K2Au3 [Immm, no. 71] by DFT (PBEsol) => formation energy -0.25 eV per atom